PET-MAD-S 1.6 (machine-learned potential) run on Ga3As2Sb (space group No. 119) finished: V/N = 25 Å³ per atom